Calculated properties

When AlB2-type LuB2 [P6/mmm] (-0.5% biaxial strain in the (0001) plane) is calculated with PET-MAD-S 1.6 (machine-learned potential), the elastic strain energy is 0.587 meV per atom and the average in-plane stress (σxx + σyy)/2 (tensile > 0) is -1.730 GPa. We ran DFT (PBEsol) on Nb3MoO8 [Cmmm, #65] ((100)-plane biaxial strain: -3%, cell clamped out of plane) (remark: doubtful) and found that its elastic strain energy is 47.39 meV per atom and its average in-plane stress (σxx + σyy)/2 (tensile > 0) is -23.25 GPa. When YScGaN3 [P3m1, #156] ((0001) biaxial strain, ε = -2%) is calculated with DFT (PBE), the elastic strain energy is 13.07 meV per atom and the average in-plane stress (σxx + σyy)/2 (tensile > 0) is -8.863 GPa. When CaPbPt3O8 [R3m, #160] (+1.5% uniaxial strain parallel to [11-20]) is calculated with PET-OMat-S (machine-learned potential), the elastic strain energy is 1.447 meV per atom and the stress along the uniaxial loading direction (positive for tension) is 2.114 GPa.